First-principles data

Nb1 O8 Ta1 Tl6 [Amm2] by PBE → formation energy from the elements -1.58 eV per atom
Cu2 Ni1 Pt1 [Cmmm] by PET-OMat-S (machine-learned potential) → formation energy from the elements -0.04 eV per atom
Cr2Cu2C [P4/mmm] by PBE (remark: not the ground state; doubtful) → formation energy from the elements 0.44 eV per atom
GaAlBN3 [Amm2] by PBEsol (remark: doubtful: it includes the strain energy of another functional's geometry) → formation energy from the elements -0.50 eV per atom
Ge1 Si1 [P6₃/mmc] by r2SCAN → formation energy from the elements 0.48 eV per atom
Ga2 In2 P1 Sb3 [P3m1] by PBEsol → formation energy from the elements -0.10 eV per atom
Ge1 O8 Si3 [Pmmm] by PBEsol → formation energy from the elements -2.54 eV per atom
Cu1 O4 Sn3 [Pmm2] by PBE+D3 → formation energy from the elements -0.98 eV per atom
Bi1 Ge1 Sb1 Se4 [I4̄m2] by PBE → formation energy from the elements -0.19 eV per atom
Sb4 Si3 [I4̄3d] by PBE → formation energy from the elements 0.34 eV per atom
Co1 Fe1 Pt2 [Fm3̄m] by r2SCAN (remark: not the ground state; doubtful: it includes the strain energy of another functional's geometry) → formation energy from the elements -0.13 eV per atom
C1 Si5 [P3m1] by PBEsol → formation energy from the elements 0.27 eV per atom
As7 In8 P1 [I4̄2m] by MACE-MPA-0+D3(BJ) (machine-learned potential) → formation energy from the elements -0.18 eV per atom
Ga3AsSb2 [I-4m2] by r2SCAN → formation energy from the elements -0.27 eV per atom
Si7 Sn1 [P3m1] by WC → formation energy from the elements 0.09 eV per atom
KAgO [I4/mmm] by PBE+D4 → formation energy from the elements -0.74 eV per atom
Pb3 Se6 Sn2 Zn1 [P4mm] by PET-MAD-S 1.6 (machine-learned potential) → formation energy from the elements -0.52 eV per atom
Co1 Fe1 [Cmme] by PBE → formation energy from the elements 0.01 eV per atom
Nb1 S1 Se1 [P3̄m1] by PBE+D3(BJ) → formation energy from the elements -1.02 eV per atom
Ba2CuTe3 [P-6] by LDA (remark: doubtful: it includes the strain energy of another functional's geometry) → formation energy from the elements -0.68 eV per atom
C1 N1 Ti4 V2 [P3̄m1] by PBE → formation energy from the elements -0.63 eV per atom
Fe3 Li3 O8 Pd1 [R3̄m] by SCAN (remark: doubtful: it includes the strain energy of another functional's geometry) → formation energy from the elements -1.67 eV per atom
AuInS2 [P3m1] by PBEsol → formation energy from the elements -0.23 eV per atom
4H-SnS2 [P63mc] by PBE+D3(BJ) → formation energy from the elements -0.53 eV per atom; vs measured: SnS2 (berndtite, P-3m1): formation enthalpy = -149.8 kJ/mol (298 K)
S5 Ta2 [C2/m] by AM05 (remark: doubtful: it includes the strain energy of another functional's geometry) → formation energy from the elements -0.57 eV per atom
Ba₂FeNbO₆ (barium ferroniobate) [Amm2], ferromagnetic by r2SCAN (remark: doubtful: it includes the strain energy of another functional's geometry) → formation energy from the elements -2.79 eV per atom
Al5 As3 Ga1 P3 [P3m1] by PBEsol → formation energy from the elements -0.47 eV per atom
Cd3 Se4 Zn1 [P2₁] by LDA (remark: doubtful: it includes the strain energy of another functional's geometry) → formation energy from the elements -0.55 eV per atom
F8 Mn3 Ni1 [P4̄2m] by PBEsol → formation energy from the elements -1.95 eV per atom
ZrRuSiN [R3m] by PET-OMat-S (machine-learned potential) (remark: doubtful: it relaxed to a cell whose proportions differ from the given one's by over 8%) → formation energy from the elements -0.47 eV per atom
O2 Sn1 Zn1 [P3m1] by r2SCAN → formation energy from the elements -1.21 eV per atom
Ag2 Sr1 Zn2 [I4/mmm] by revPBE (remark: doubtful: it relaxed to a cell whose proportions differ from the given one's by over 8%) → formation energy from the elements -0.22 eV per atom